{"formula": "tetragonal CoBa₂N₂", "sg": "I4/mmm", "case": "(001) facet, 19.0 Å film", "xc": "r2SCAN meta-GGA", "remark": "doubtful", "surface energy per unit area [J m⁻²]": 0.5}